tetragonal KO2 by LDA => O spin moment 0.31 μB